According to DFT-PBE, monoclinic Ta$_5$VC$_6$(100) (C2/m, monoclinic) (slab thickness = 19.8 Å) has a vacuum work function of 3.69 eV. According to DFT-PBEsol, MnP-type PtSi(001) (slab thickness = 8.9 Å) has a vacuum work function of 4.85 eV. Experimentally, PtSi (Pnma) has a work function of 4.97 eV. According to DFT-r2SCAN, the $\mathrm{Bi_{Te}}$ defect (next to 2 Pt and 1 Zr) in a sheet of ZrPtSe$_2$Te$_2$ (25% Bi-doped) (remark: doubtful) has a vacuum work function of 5.15 eV. According to optB88-vdW, orthorhombic HfPtSi$_2$(010) (Pmc2$_1$, orthorhombic) (slab thickness = 6.8 Å) has a vacuum work function of 3.66 eV. At the PW91 level, a (0001) film of Mg3Sn (about 13 Å thick, with Cd for the outermost Mg) shows a vacuum work function of 3.94 eV. At the DFT-PBEsol level, orthorhombic WTaSi$_4$(100) (Cmmm, orthorhombic) (slab thickness = 9.2 Å) shows a vacuum work function of 4.33 eV. According to RPBE, 4H-Ag(0001) (slab thickness = 4.7 Å) has a vacuum work function of 4.22 eV. When Ag (Fm-3m) is measured, the work function is 4.7 eV (mean of literature values). At the rev-vdW-DF2 level, trigonal AuCuSn$_2$(10$\bar{1}$0) (P$\bar{3}$m1, trigonal) (slab thickness = 14.9 Å) shows a vacuum work function of 4.38 eV. According to PW91, the (001) surface of rock-salt ScN (Fm-3m) (17.9 Å film) has a vacuum work function of 3.29 eV. At the RPBE level, a (111) film of Co (about 8 Å thick) shows a vacuum work function of 4.85 eV. At the DFT-PBEsol level, a film, in (001) orientation, of PdSi (roughly 12 angstroms thick) shows a vacuum work function of 4.62 eV. According to DFT-PBEsol, a film, in (11$\bar{2}$0) orientation, of HfSn (thickness ≈ 8 Å, Li substituted for the outermost Hf) has a vacuum work function of 3.56 eV. According to rSCAN, hexagonal PbTi$_3$(0001) (P6$_3$/mmc, hexagonal) (slab thickness = 4.7 Å) has a vacuum work function of 4.32 eV. According to DFT-PBEsol, FeB-type TiSi(100) (Pnma, orthorhombic) (slab thickness = 6.5 Å) has a vacuum work function of 3.01 eV. At the DFT-PBEsol level, the (110) surface of MgNi2Ga (Fm-3m) (4.1 Å film) shows a vacuum work function of 3.85 eV. According to DFT-r2SCAN, monoclinic Cu$_4$Al$_3$(100) (C2/m, monoclinic) (slab thickness = 4.2 Å) has a vacuum work function of 4.48 eV.